hybrid DFT (HSE06) run on CdS in Cm, Se substituting for S (site 4 of 6), 1 in 24 (remark: doubtful: it includes the strain energy of another functional's geometry) finished: substitution energy E_sub = 0.0 eV
hybrid DFT (HSE06) run on InYSe₃ (010) in P2₁/m, thickness t = 14.5 Å finished: EA = 3.4 eV
DFT (PBEsol) run on Ti2MoNi9 in P4/mmm finished: DOS near EF (about ±0.4 eV) = 1.108 states/eV per atom
DFT (PBEsol) run on TeSe (010) in P2₁2₁2₁, thickness t = 13.1 Å finished: γ_surf = 0.2 J m-2